Calculated properties

melt-quenched amorphous Si0.7K0.3O1.55; r²SCAN+rVV10 (remark: a learned potential made the glass; the cells have voids; this method failed its lab check; its conductivities tend to be low); κAF(100 K) 0.350 W m-1 K-1; κAF(150 K) 0.455 W m-1 K-1; κAF(200 K) 0.529 W m-1 K-1; κAF(250 K) 0.583 W m-1 K-1; κAF(400 K) 0.684 W m-1 K-1; κAF(500 K) 0.723 W m-1 K-1
melt-quenched amorphous Hf0.85Ta0.09Si0.06O2.045; r²SCAN+rVV10 (remark: a learned potential made the glass; this method failed its lab check; its conductivities tend to be low); κAF(600 K) 1.00 W m-1 K-1
melt-quenched amorphous SiAlOxNy (Si:Al = 74:26, O:N = 92:8); r²SCAN+rVV10 (remark: a learned potential made the glass; this method failed its lab check; its conductivities tend to be low); κAF(100 K) 0.441 W m-1 K-1; κAF(150 K) 0.629 W m-1 K-1; κAF(200 K) 0.762 W m-1 K-1; κAF(250 K) 0.859 W m-1 K-1; κAF(400 K) 1.03 W m-1 K-1; κAF(500 K) 1.09 W m-1 K-1
melt-quenched amorphous Ge0.43Si0.19Te0.38; r²SCAN+rVV10 (remark: a learned potential made the glass; this method failed its lab check; its conductivities tend to be low); κAF(100 K) 0.157 W m-1 K-1; κAF(150 K) 0.167 W m-1 K-1; κAF(200 K) 0.172 W m-1 K-1; κAF(250 K) 0.174 W m-1 K-1; κAF(400 K) 0.177 W m-1 K-1; κAF(500 K) 0.177 W m-1 K-1
melt-quenched amorphous Si0.73P0.16B0.11O2.025; r²SCAN+rVV10 (remark: a learned potential made the glass; this method failed its lab check; its conductivities tend to be low); κAF(600 K) 1.00 W m-1 K-1
amorphous Ge25Sb5Te53S17; r²SCAN+rVV10 (remark: a learned potential made the glass; this method failed its lab check; its conductivities tend to be low); κAF(600 K) 0.128 W m-1 K-1
melt-quenched amorphous In0.7Zn0.2Sn0.1O1.45; r²SCAN+rVV10 (remark: a learned potential made the glass; this method failed its lab check; its conductivities tend to be low); κAF(100 K) 0.443 W m-1 K-1; κAF(150 K) 0.580 W m-1 K-1; κAF(200 K) 0.674 W m-1 K-1; κAF(250 K) 0.739 W m-1 K-1; κAF(400 K) 0.834 W m-1 K-1; κAF(500 K) 0.862 W m-1 K-1
melt-quenched amorphous In0.85Ge0.15O1.575; r²SCAN+rVV10 (remark: a learned potential made the glass; this method failed its lab check; its conductivities tend to be low); κAF(100 K) 0.425 W m-1 K-1; κAF(150 K) 0.553 W m-1 K-1; κAF(200 K) 0.640 W m-1 K-1; κAF(250 K) 0.700 W m-1 K-1; κAF(400 K) 0.788 W m-1 K-1; κAF(500 K) 0.814 W m-1 K-1
melt-quenched amorphous Si0.8Sr0.12Ca0.08O1.8; r²SCAN+rVV10 (remark: a learned potential made the glass; this method failed its lab check; its conductivities tend to be low); κAF(600 K) 0.944 W m-1 K-1
melt-quenched amorphous Si0.38Ba0.28Pb0.22Te0.12O1.5; r²SCAN+rVV10 (remark: a learned potential made the glass; this method failed its lab check; its conductivities tend to be low); κAF(100 K) 0.249 W m-1 K-1; κAF(150 K) 0.300 W m-1 K-1; κAF(200 K) 0.333 W m-1 K-1; κAF(250 K) 0.356 W m-1 K-1; κAF(400 K) 0.394 W m-1 K-1; κAF(500 K) 0.408 W m-1 K-1
melt-quenched amorphous Si–B–C (5 at.% Si, 28 at.% B and 67 at.% C, 2.778 g/cm3); r²SCAN+rVV10 (remark: a learned potential made the glass; this method failed its lab check; its conductivities tend to be low); κAF(100 K) 0.433 W m-1 K-1; κAF(150 K) 0.807 W m-1 K-1; κAF(200 K) 1.17 W m-1 K-1; κAF(250 K) 1.49 W m-1 K-1; κAF(400 K) 2.14 W m-1 K-1; κAF(500 K) 2.39 W m-1 K-1
melt-quenched amorphous Sc–O (40 at.% Sc and 60 at.% O); r²SCAN+rVV10 (remark: a learned potential made the glass; this method failed its lab check; its conductivities tend to be low); κAF(100 K) 0.588 W m-1 K-1; κAF(150 K) 0.883 W m-1 K-1; κAF(200 K) 1.09 W m-1 K-1; κAF(250 K) 1.23 W m-1 K-1; κAF(400 K) 1.43 W m-1 K-1; κAF(500 K) 1.49 W m-1 K-1
amorphous Al57Bi43 oxide; r²SCAN+rVV10 (remark: a learned potential made the glass; this method failed its lab check; its conductivities tend to be low); κAF(600 K) 0.801 W m-1 K-1
amorphous As21In17Ag5Se57; r²SCAN+rVV10 (remark: a learned potential made the glass; this method failed its lab check; its conductivities tend to be low); κAF(600 K) 0.182 W m-1 K-1
melt-quenched amorphous Al–Si–O (25 at.% Al, 12.5 at.% Si and 62.5 at.% O); r²SCAN+rVV10 (remark: a learned potential made the glass; this method failed its lab check; its conductivities tend to be low); κAF(100 K) 0.513 W m-1 K-1; κAF(150 K) 0.792 W m-1 K-1; κAF(200 K) 1.00 W m-1 K-1; κAF(250 K) 1.16 W m-1 K-1; κAF(400 K) 1.43 W m-1 K-1; κAF(500 K) 1.52 W m-1 K-1
melt-quenched amorphous In0.91Sn0.09O1.54; r²SCAN+rVV10 (remark: a learned potential made the glass; this method failed its lab check; its conductivities tend to be low); κAF(100 K) 0.461 W m-1 K-1; κAF(150 K) 0.607 W m-1 K-1; κAF(200 K) 0.707 W m-1 K-1; κAF(250 K) 0.775 W m-1 K-1; κAF(400 K) 0.877 W m-1 K-1; κAF(500 K) 0.906 W m-1 K-1
amorphous Si31As19Se37Te13; r²SCAN+rVV10 (remark: a learned potential made the glass; this method failed its lab check; its conductivities tend to be low); κAF(600 K) 0.154 W m-1 K-1
melt-quenched amorphous Ge0.34Te0.37Se0.29; r²SCAN+rVV10 (remark: a learned potential made the glass; this method failed its lab check; its conductivities tend to be low); κAF(100 K) 0.131 W m-1 K-1; κAF(150 K) 0.137 W m-1 K-1; κAF(200 K) 0.140 W m-1 K-1; κAF(250 K) 0.141 W m-1 K-1; κAF(400 K) 0.142 W m-1 K-1; κAF(500 K) 0.143 W m-1 K-1
melt-quenched amorphous Ge0.74Bi0.2Al0.06O1.87; r²SCAN+rVV10 (remark: a learned potential made the glass; this method failed its lab check; its conductivities tend to be low); κAF(600 K) 0.561 W m-1 K-1
melt-quenched amorphous Hf0.59Si0.23Y0.18O1.91; r²SCAN+rVV10 (remark: a learned potential made the glass; this method failed its lab check; its conductivities tend to be low); κAF(600 K) 0.855 W m-1 K-1
melt-quenched amorphous Al0.6Ta0.4O1.9; r²SCAN+rVV10 (remark: a learned potential made the glass; this method failed its lab check; its conductivities tend to be low); κAF(600 K) 0.986 W m-1 K-1
amorphous Hf40Ta35Si25 oxide; r²SCAN+rVV10 (remark: a learned potential made the glass; this method failed its lab check; its conductivities tend to be low); κAF(600 K) 0.796 W m-1 K-1
melt-quenched amorphous SiAlYOxNy (Si:Al:Y = 65:30:5, O:N = 45:55); r²SCAN+rVV10 (remark: a learned potential made the glass; this method failed its lab check; its conductivities tend to be low); κAF(600 K) 1.46 W m-1 K-1
melt-quenched amorphous SiAlHfOxNy (Si:Al:Hf = 40:31:29, O:N = 90:10); r²SCAN+rVV10 (remark: a learned potential made the glass; this method failed its lab check; its conductivities tend to be low); κAF(600 K) 0.919 W m-1 K-1
melt-quenched amorphous Ge0.2Sb0.38Te0.23Se0.19; r²SCAN+rVV10 (remark: a learned potential made the glass; this method failed its lab check; its conductivities tend to be low); κAF(600 K) 0.158 W m-1 K-1
melt-quenched amorphous Si0.61Ca0.39O1.61; r²SCAN+rVV10 (remark: a learned potential made the glass; this method failed its lab check; its conductivities tend to be low); κAF(100 K) 0.465 W m-1 K-1; κAF(150 K) 0.624 W m-1 K-1; κAF(200 K) 0.727 W m-1 K-1; κAF(250 K) 0.797 W m-1 K-1; κAF(400 K) 0.917 W m-1 K-1; κAF(500 K) 0.960 W m-1 K-1
melt-quenched amorphous HfAlOxNy (Hf:Al = 59:41, O:N = 51:49); r²SCAN+rVV10 (remark: a learned potential made the glass; this method failed its lab check; its conductivities tend to be low); κAF(600 K) 0.958 W m-1 K-1
melt-quenched amorphous Nb0.5La0.27Al0.23O2; r²SCAN+rVV10 (remark: a learned potential made the glass; this method failed its lab check; its conductivities tend to be low); κAF(600 K) 0.911 W m-1 K-1
melt-quenched amorphous Hf0.67Al0.33O1.835; r²SCAN+rVV10 (remark: a learned potential made the glass; this method failed its lab check; its conductivities tend to be low); κAF(600 K) 1.03 W m-1 K-1
melt-quenched amorphous Si0.22Sb0.12Te0.27Se0.39; r²SCAN+rVV10 (remark: a learned potential made the glass; this method failed its lab check; its conductivities tend to be low); κAF(600 K) 0.126 W m-1 K-1
melt-quenched amorphous Si0.84Na0.16O1.76; r²SCAN+rVV10 (remark: a learned potential made the glass; this method failed its lab check; its conductivities tend to be low); κAF(600 K) 1.09 W m-1 K-1
amorphous Hf50Nb37Ta13 oxide; r²SCAN+rVV10 (remark: a learned potential made the glass; this method failed its lab check; its conductivities tend to be low); κAF(600 K) 0.842 W m-1 K-1